Calculated properties

B2GP-PLYP-D3(BJ)//ωB97X-D3(BJ) run on gas-phase ion-pair formation e⁻ + Zn(dmae) → Zn⁺ + dmae⁻ + e⁻, dmae: 2-dimethylaminoethoxo (remark: not checked against measurements) finished: 0 K thermochemical threshold energy = 9.28 eV
CCSD(T)//ωB97X-D3(BJ) run on gas-phase CO⁺ formation via e⁻ + W(CO)3 → W(CO)2 + CO⁺ + 2e⁻ (remark: not checked against measurements) finished: 0 K thermochemical threshold energy = 16.77 eV
ωB97M-V//ωB97X-D3(BJ) run on the gas-phase dissociative electron attachment e⁻ + VO2 → VO⁻ + O (remark: not checked against measurements) finished: 0 K thermochemical threshold energy = 4.21 eV
CCSD(T)//ωB97X-D3(BJ) run on gas-phase electron-impact dissociative ionization e + WO2(OH)2 → WO(OH)2⁺ + O + 2e (remark: not checked against measurements) finished: 0 K thermochemical threshold energy = 14.90 eV
B2GP-PLYP-D3(BJ)//ωB97X-D3(BJ) run on gas-phase electron-impact dissociative ionization e + GeHCl2 → GeHCl⁺ + Cl + 2e (remark: not checked against measurements) finished: 0 K thermochemical threshold energy = 11.88 eV
PBE0-D3(BJ)//ωB97X-D3(BJ) run on dissociative attachment of a free electron to AsOF2 (gas phase, products AsF2⁻ and O) (remark: not checked against measurements) finished: 0 K thermochemical threshold energy = 2.29 eV
CCSD(T)//ωB97X-D3(BJ) run on gas-phase reaction e + POBr → PO + Br⁺ + 2e (remark: not checked against measurements) finished: 0 K thermochemical threshold energy = 14.68 eV
ωB97M-V//ωB97X-D3(BJ) run on gas-phase dissociative electron attachment e⁻ + thd → (CH3)3CCCHC(O)C(CH3)3⁻ + O, parent molecule: the neutral radical of the 2,2,6,6-tetramethyl-3,5-heptanedionato ligand (remark: not checked against measurements) finished: 0 K thermochemical threshold energy = 3.86 eV
r2SCAN-D4//ωB97X-D3(BJ) run on gas-phase dissociative ionization e⁻ + SiMe2(nPr) → SiMe2⁺ + nPr + 2 e⁻ (remark: not checked against measurements) finished: 0 K thermochemical threshold energy = 10.09 eV
ωB97M-V//ωB97X-D3(BJ) run on reaction RuH(PF3)4(g) + e⁻ → RuH(PF3)3⁺(g) + PF3(g) + 2e⁻ (remark: not checked against measurements) finished: 0 K thermochemical threshold energy = 8.95 eV
CCSD(T)//ωB97X-D3(BJ) run on gas-phase dissociative ionization e⁻ + AlH2Et → AlH2 + C2H5⁺ + 2 e⁻ (remark: not checked against measurements) finished: 0 K thermochemical threshold energy = 11.35 eV
ωB97M-V//ωB97X-D3(BJ) run on gas-phase dissociative ionization e⁻ + TiF4(py) → TiF3(py)⁺ + F + 2 e⁻, py: pyridine (remark: not checked against measurements) finished: 0 K thermochemical threshold energy = 11.94 eV